Simulation summary

## RuNi [C2/m], (100) surface, 8.3 Å film
GGA-PBEsol results
average DOS within approximately ±0.2 eV of the Fermi level: 1.366 states/eV per atom